Computed values

Sc₆Ru₃Pd₂ in Immm, #71; SevenNet-l3i5 (machine-learned potential); G_VRH: 23.25 GPa; E_Hill: 64.93 GPa; ν_VRH: 0.397; vL (polycrystal): 4.624 km s⁻¹; speed of sound (shear waves, polycrystal): 1.914 km s⁻¹; elastic-constant Debye temperature TD: 242.9 K
NaSrHgBi in F-43m, #216, (001)-plane biaxial strain: -1.5%; DFT-HSE06; theoretical lowest direct band-gap energy E_dir: 0.602 eV; total energy per atom referenced to zero strain: 2.976 meV/atom; mean in-plane stress (negative in compression): -0.954 GPa